Calculated properties

RPBE//r²SCAN+rVV10 gives the reaction Ge2H6(g) → GeH3* + GeH3* (dissociative adsorption) at the two atoms of one dimer (bare Si and bare Si) on Si(001) 2×1 surface, H-terminated away from the reaction site, with one Sn atom in the nearest top-layer site of the same kind not bonded to the reaction site (2.36 nm² cell) (remark: not checked against measurements) an adsorption energy before reaction (negative if bound) of 0.25 eV and a reaction energy (from the separated reactants to the product) of -1.82 eV. optB88-vdW//r²SCAN+rVV10 gives the reaction MoO2Cl2 → MoO2Cl* + Cl* at a full inhibitor layer of trimethoxy(propyl)silane (bound by Si(nPr)(OMe)3 → SiC5H13O2* + CH2O* + ½ H2; 2.0 per nm²), less one molecule per cell, on Mo (110), bare (1.54 nm² cell) (remark: not checked against measurements) a reaction energy (from the separated reactants to the adsorbed products) of -5.12 eV. ωB97X-D3(BJ) predicts that gaseous ReO2F3⁺ (doublet, cation of: trifluorodioxorhenium) has a smallest F-Re-O angle of 80 degrees, a largest F-Re-O angle of 138 degrees and a O-Re-O angle of 111 degrees. HSE06 on r²SCAN geometries predicts that an O atom (bonded to 1 In and 3 Zn; 3.14 Å from the defect) at an O vacancy holding two H (charge +2; as one H on metal and a hydroxyl; the missing O was bonded to 4 In; nearest metals In at 1.9 Å, In at 2.2 Å, In at 2.3 Å, In at 2.3 Å and Zn at 3.5 Å) in amorphous In-Zn mixed oxide with a molar In-to-Zn ratio of 1:1 (remark: such values missed their lab check; a learned potential made the glass) has a quadrupole coupling C_Q of ¹⁷O of -1.68 MHz. ωB97X-D3(BJ) predicts that the transition state of the gas-phase ligand exchange AlH(CH3)2 + SiH3N(CH3)2 → AlH(N(CH3)2)(CH3) + SiH3CH3 (singlet path) has a Al-C distance (breaking bond) of 2.16 Å, a Al-C Mayer bond order (breaking bond) of 0.53, a Si-N distance (breaking bond) of 1.96 Å, a Si-N Mayer bond order (breaking bond) of 0.62, a Al-N distance (forming bond) of 1.90 Å and a Al-N Mayer bond order (forming bond) of 0.65. RPBE + dilute-defect thermodynamics predicts that Al vacancy in Pd2Al3 (space group P-3m1) (site of multiplicity 1 and symmetry -3m.) (remark: the same calculation in r2SCAN missed its lab check on diffusion in compounds) has an effective (Arrhenius) formation energy at 300 °C (stoichiometric crystal) of 1.69 eV, an effective (Arrhenius) formation energy at 300 °C (0.2 at.% excess Al) of 1.89 eV and an effective (Arrhenius) formation energy at 300 °C (0.2 at.% excess Pd) of 1.35 eV. harmonic transition-state theory on RPBE//rev-vdW-DF2 predicts that the bond scission of adsorbed SiI₃CH₃ that gives CH₃* and SiI₃* on Si-terminated MoSi₂(112) with the tetragonal crystal structure (remark: the surface itself rearranges; only an estimate, as no saddle converged; further bonds break past the saddle; the reactant is unbound in this method, so this means little) has a log10 of the forward rate constant in s⁻¹ (200 °C) of 5.5, a log10 of the forward rate constant in s⁻¹ (300 °C) of 6.8 and a log10 of the forward rate constant in s⁻¹ (400 °C) of 7.7. transition-state theory on optB88-vdW//r²SCAN+rVV10 gives MoF6 adsorbed on a full inhibitor layer of pyridine (bound by pyridine → C5H4N* + ½ H2; 4.7 per nm²) on W (110), bare (1.48 nm² cell, gas at 10 Pa) (remark: not checked against measurements; each molecule is taken to wait as the bound ion; the adsorbed precursor is ionized, so this holds only at about one per cell; with estimated vibrations) a log10 of the equilibrium fractional coverage by the intact molecule, ignoring reactions (400 °C) of 0.0. HSE06 on r²SCAN geometries predicts that a Ga atom (bonded to 4 O; 3.63 Å from the defect) at interstitial H (charge -1; as a hydroxyl; nearest metals Zn at 2.3 Å, In at 2.4 Å, Zn at 2.4 Å, Zn at 2.5 Å and Zn at 2.8 Å) in InGaZnO₄ in the amorphous phase (remark: such values missed their lab check; a learned potential made the glass; it may ionize in a larger cell; metals trap two of the electrons, and in HSE06 such forms are almost never as stable as charge +1; includes a lasting rearrangement of the glass) has a quadrupole coupling C_Q of ⁷¹Ga of -11.3 MHz. transition-state theory on r²SCAN+rVV10 predicts that the reaction Sb (adatom) + Si (top layer) → Sb (top layer) + Si (adatom) (an adatom's exchange into the top layer) on clean Si(001) 2×1 (2.36 nm² cell) (remark: not checked against measurements; a bare dimer is flat rather than buckled in some state; its electronic state is in doubt; other bonds change too) has a log10 of the rate constant of crossing the barrier in s⁻¹ (400 °C) of 0.2, a log10 of the rate constant of crossing the barrier in s⁻¹ (600 °C) of 3.2, a log10 of the rate constant of crossing the barrier in s⁻¹ (800 °C) of 5.1 and a log10 of the rate constant of crossing the barrier in s⁻¹ (1000 °C) of 6.4. scalar-relativistic r²SCAN predicts that an isolated neutral Zn–W atom pair (lowest electronic state found, classical scattering by the repulsive part of the potential, W striking Zn at rest, by laboratory energy) (remark: not checked against measurements) has a nuclear stopping cross section (at 381 eV) of 647 eV Å², a nuclear stopping cross section (at 1144 eV) of 1240 eV Å², a nuclear stopping cross section (at 3812 eV) of 2370 eV Å² and a nuclear stopping cross section (at 11436 eV) of 4030 eV Å². r²SCAN+rVV10 predicts that single-layer SnS with the SnS structure (at -2% strain along the zigzag axis with the other axis held, in a form with the polar displacement turned along the zigzag axis, on the polar form's lattice) (remark: not checked against measurements) has an energy relative to the polar form of 119.84 meV per 4-atom cell. r²SCAN+rVV10 gives monoclinic ZrO₂ (P21/c) alloyed with Gd and Nb at 3.12% and 3.12% of the metal sites, respectively (stress-free, one quasi-random Zr30GdNbO64 cell) a mean static permittivity (at fixed strain) of 20.3, a lowest principal static permittivity (at fixed strain) of 16.4, a middle principal static permittivity (at fixed strain) of 21.4 and a highest principal static permittivity (at fixed strain) of 23.1. ωB97M(2)//PBE0-D3(BJ) predicts that the gas-phase reaction Ga(NEtMe)3 → Ga(NHMe)(NEtMe)2 + C2H4 (remark: not checked against measurements) has a reaction enthalpy at 298 K of 79.5 kJ/mol. r2SCAN predicts that an O atom (bonded to 2 In, 1 Ga and 1 Zn at 1.93 to 2.18 Å) in amorphous multicomponent oxide with In, Ga and Zn cations in a mole ratio of 4:2:3 (defect-free, quenched sample 1) (remark: such values missed their lab check; a learned potential made the glass) has a quadrupole coupling C_Q of ¹⁷O of 2.68 MHz and a field-gradient asymmetry η of 0.30. rev-vdW-DF2 gives the band of the bend of CH bonded to three C (2 modes per cell) at the reacting site before the step C-H* + HfCl4 → C-HfCl3* + HCl on diamond C(111):H surface (one H per top-layer C) (0.9 nm² cell) (remark: not checked against measurements) an infrared intensity (per cell, field normal to the surface) of 0.0 km/mol. r²SCAN+rVV10 gives a surface Ru atom (bonded to 2 H and 9 Ru; level with the adsorbate-free surface's top heavy atom) beside intact adsorbed Zr(NMe2)4 on Ru(0001) fully covered with fcc-site H (coverage 0.99 per nm²) (remark: partly dissociated, with a bond stretched by over 18%; a bond of the surface opens) a shortest bond length Ru-H of 1.88 Å, a longest bond length Ru-H of 1.89 Å, a shortest bond length Ru-Ru of 2.59 Å and a longest bond length Ru-Ru of 2.72 Å. r²SCAN+rVV10 gives one Ne atom in amorphous SiO2 of ordinary density, built by bond switching (remark: this method missed its lab check on average over such films; the glass is a bond-switching model; in some cells the top is approximate, as no saddle converged) a barrier to permeation (highest point of the easiest path through the glass, relative to the free gas, median over 5 cells) of 0.10 eV, a barrier to permeation with zero-point energy (highest point of the easiest path through the glass, relative to the free gas, median over 5 cells) of 0.13 eV, a barrier to diffusion (highest point of the easiest path through the glass, relative to the lowest site, median over 5 cells) of 0.27 eV and a barrier to diffusion with zero-point energy (highest point of the easiest path through the glass, relative to the lowest site, median over 5 cells) of 0.29 eV. LDA gives (Mg, Nb)-codoped GaN in the rocksalt structure (16.7% and 8.33% of cation sites, respectively) (stress-free, one quasi-random Ga36Mg8Nb4N48 cell) (remark: not checked against measurements) a lattice constant a of 4.229 Å. DD-RSH-CAM predicts that B incorporated on the Sb sublattice (BSb) in antimonselite (antimony(III) selenide) (on the 4c site with 6 Se neighbours at a mean 2.95 Å) has a distance from the B atom to its nearest neighbour, Se (charge 0) of 1.96 Å, a displacement of the B atom from the lattice site (charge 0) of 1.30 Å, a distance from the B atom to its nearest neighbour, Se (charge -2) of 1.92 Å and a displacement of the B atom from the lattice site (charge -2) of 1.78 Å. RPBE ΔSCF on r²SCAN+rVV10 geometries gives a C atom (bonded to 2 O and C) of intact adsorbed acetic acid on bare Co(0001) (coverage 1.19 per nm²) a core-level C 1s binding energy (from the Fermi level, calibrated to one measured line) of 287.30 eV. transition-state theory on r²SCAN+rVV10 gives the reaction [C2H3O2]* + Hf(NEtMe)4 → NEtMe* + [C2H3O2]Hf(NEtMe)3* (Hf(NEtMe)4 = tetrakis(ethylmethylamido)hafnium) at a full inhibitor layer of acetic acid (bound by AcOH + OH* → C2H3O2* + H2O; 6.7 per nm²), less one molecule per cell, on amorphous HfO₂ with 6.7 OH/nm² (1.19 nm² cell, gas at 10 Pa) (remark: not checked against measurements; an unconfirmed saddle; crowded by its periodic images; one patch of a glass that a learned potential made; the product can fall back, so it assumes a further step that takes 1 s; with estimated vibrations) a log10 of the net rate per site in s⁻¹, ignoring competing reactions (150 °C) of -26.7, a log10 of the net rate per site in s⁻¹, ignoring competing reactions (250 °C) of -25.4 and a log10 of the net rate per site in s⁻¹, ignoring competing reactions (350 °C) of -24.6. LAK + defect scattering theory predicts that a Cu-site vacancy (VCu) in Cu₃Al (space group Pmmn) (the 4e Cu site, with the a axis shorter than b) (remark: not checked against measurements) has a residual resistivity in the dilute limit (averaged over directions) of 3.34 μΩ cm per at.%. B3LYP-D4/C-PCM predicts that the TS1 structure for attack of H₃PO₄ on Y(OH)F(H₂O)-OY(OH)₂(H₂O) (a molecular model of Y₂O₃) leading to Y–O cleavage in water (3 further explicit waters, etchant at 1 mol/L, a path on which the metal first binds the new group; at this point: Y-O forms) has a Y-O distance (bond to the leaving group) of 2.253 Å, a magnitude of the imaginary frequency of 73 cm-1, a Y-O distance (forming bond) of 3.235 Å and an angle between the forming bond and the bond to the leaving group of 79 degrees. PBE0-D3(BJ)//ωB97X-D3(BJ) gives the gas-phase ion-pair formation e⁻ + LuMe3 → LuMe2⁺ + CH3⁻ + e⁻ (remark: not checked against measurements) a thermochemical threshold energy at 0 K of 8.74 eV. HISS gives a near-interface Si dangling bond backed by three O, SiO₂ on Si(001) (3.1 Å into the amorphous SiO2 from interface 1) (remark: one site in one model; the same calculation in HSE06 missed its lab check) an effective correlation energy U (charge 0) of 1.47 eV. rev-vdW-DF2 with spin-orbit coupling gives an antiparallel bilayer of SnSe2 in AbC AcB stacking (sites lettered from the bottom, anions in capitals, doped by two symmetric gates, carriers at 300 K, atoms held fixed) (remark: not checked against measurements; rough if the carriers fill a light pocket) a Fermi level minus the valence band maximum with 3×10¹³ holes per cm² of -13 meV, a Fermi level minus the valence band maximum with 1×10¹³ holes per cm² of 19 meV, a Fermi level minus the valence band maximum with 0.3×10¹³ holes per cm² of 52 meV, a Fermi level minus the conduction band minimum with 0.3×10¹³ electrons per cm² of -37 meV, a Fermi level minus the conduction band minimum with 1×10¹³ electrons per cm² of 3 meV and a Fermi level minus the conduction band minimum with 3×10¹³ electrons per cm² of 60 meV. HSE06 gives an adsorbed H atom adjacent to vanadium substituting for Mo in an isolated 2H-MoS₂ monolayer (remark: such values missed their lab check) a transition level above valence band (+1/0) of -0.15 eV, a transition level below conduction band (+1/0) of 2.37 eV, a transition level relative to the vacuum level (+1/0) of -6.53 eV, a transition level above valence band (0/-1) of 2.12 eV, a transition level below conduction band (0/-1) of 0.10 eV and a transition level relative to the vacuum level (0/-1) of -4.26 eV. r2SCAN gives Cu diffusing by the vacancy mechanism in Ta₂AlC (space group P6₃/mmc) (on Al's site, paired with a vacancy of Al) (remark: not checked against measurements; activation energies built on it missed their lab check) a migration barrier (within the (001) plane) of 0.67 eV and a top of the highest hop in which the guest moves (above the lowest guest-vacancy pair) of 0.56 eV. ωB97X-D3(BJ) gives the reactant complex of the gas-phase ligand exchange Nb((CH3)3CN)(N(CH3)2)3 + AlCl3 → Nb((CH3)3CN)(N(CH3)2)2Cl + Al(N(CH3)2)Cl2 (singlet) a Nb-N distance (bond that the reaction breaks) of 2.21 Å, a Nb-N Mayer bond order (bond that the reaction breaks) of 0.49, a Al-Cl distance (bond that the reaction breaks) of 2.17 Å, a Al-Cl Mayer bond order (bond that the reaction breaks) of 0.88, a Nb-Cl distance (bond that the reaction forms) of 2.97 Å and a Nb-Cl Mayer bond order (bond that the reaction forms) of 0.34. PBE0-D3(BJ) predicts that gaseous Hf(NMe2)(OMe)3 has a dipole moment of 0.46 D, a HOMO energy of -5.88 eV, a calculated HOMO-LUMO gap of 5.60 eV, a zero-point energy of 537.9 kJ/mol, a standard entropy at 298 K of 583 J/(mol K) and a harmonic wavenumber of the strongest infrared band of 1225 cm-1. RPBE ΔSCF on r²SCAN+rVV10 geometries gives an N atom (bonded to 2 C and Si) of intact adsorbed SiH3(NiPr2) on clean (100)-oriented TiN surface (coverage 0.86 per nm²) (remark: not checked against measurements; the hole is probably overscreened in this small cell) a core-level N 1s binding-energy shift (relative to N bonded to 2 C and Si in gaseous SiH3(NiPr2), after adding the adsorbate-free surface's work function) of -1.74 eV.